{"formula": "Ca2PdGe3 (calcium palladium germanide)", "sg": "P6/mmm", "case": "(20-21) slab", "xc": "DFT (r2SCAN)", "surface energy [J/m²]": 0.9}
{"formula": "NaTaN2 (sodium tantalum nitride)", "sg": "R-3m", "case": "(10-17) slab", "xc": "DFT (r2SCAN)", "surface energy [J/m²]": 1.1}
{"formula": "LuMoO4", "sg": "C2/c", "case": "(010) surface", "xc": "DFT (r2SCAN)", "surface energy [J/m²]": 0.8}
{"formula": "Sr3Rh2Sb3", "sg": "Cmcm", "case": "(001) surface", "xc": "r2SCAN+rVV10", "surface energy [J/m²]": 0.7}
{"formula": "ZnZr4N3 (zinc zirconium nitride)", "sg": "P6_3/mmc", "case": "(10-11) slab", "xc": "DFT (r2SCAN)", "surface energy [J/m²]": 1.9}
{"formula": "Lu2Zr2O7 (lutetium zirconium oxide)", "sg": "C2/m", "case": "(111) slab", "xc": "r2SCAN+rVV10", "surface energy [J/m²]": 1.2}
{"formula": "LiPr2Zn16 intermetallic", "sg": "R3m", "case": "(11-20) slab", "xc": "DFT (r2SCAN)", "surface energy [J/m²]": 1.2}
{"formula": "Cs2TaNiTe4", "sg": "C2/c", "case": "(10-2) surface", "xc": "r2SCAN+rVV10", "surface energy [J/m²]": 0.2}